{"compound": "potassium aluminum tungstate", "space_group": "P-3m1", "method": "r2SCAN meta-GGA", "formation energy [eV atom⁻¹]": -2.55}
{"compound": "Ti2TaRe", "space_group": "I4/mmm", "method": "r2SCAN meta-GGA", "formation energy [eV atom⁻¹]": -0.12}
{"compound": "ScSCl", "space_group": "P2_1/m", "method": "rev-vdW-DF2", "formation energy [eV atom⁻¹]": -2.11}
{"compound": "BaHfTeSe2", "space_group": "Pnma", "method": "r2SCAN+rVV10", "formation energy [eV atom⁻¹]": -1.72}